## (331)-oriented CoSi$_{2}$ surface, structure: fluorite (C1), reconstruction: none, vicinal to: (111), terrace termination: full Si-Co-Si layer, edge termination: third lowest in PBEsol energy at mid-range μ, least coordinated atom: Co (CN 4), Si deficiency relative to bulk and terraces: 1 per period
PBEsol results
remark: not checked against measurements
work function: 4.65 eV

## (100)-oriented AlCu surface (C2/m), outer planes as cut: Cu/Cu/Al/Al at depths of 0.0/0.2/1.0/1.3 Å, axes: 12.1 × 4.1 × 6.9 Å
rev-vdW-DF2 results
remark: not checked against measurements
work function: 4.40 eV